- hexagonal CrGa₂ (P6/mmm): r2SCAN meta-GGA cell volume per atom 15.5 Å³/atom
- MnFe3B4 (Pmm2): PET-OMat-S (machine-learned potential) cell volume per atom 8.1 Å³/atom